Simulation summary

ordered W0.25Mo0.75Se2 in Pmm2; GLLB-SC; theoretical minimum direct band gap: 1.561 eV
CuPt-ordered GaAlAs2 in R3m, +3.6% uniaxial strain along [0001]; GW (G₀W₀@PBE); theoretical minimum direct band gap: 1.481 eV
ordered CsCl0.5Br0.5 in P4/mmm, -3% biaxial strain in the (001) plane; GW (G₀W₀@PBEsol); theoretical minimum direct band gap: 7.099 eV
ordered Sn0.5Ge0.5O2 in Cmmm; WC; theoretical minimum direct band gap: 0.550 eV